Calculated properties

We ran r2SCAN+rVV10 on RbScS2 (R-3m) and found that its magnetization M is 0.0 Bohr magnetons per atom.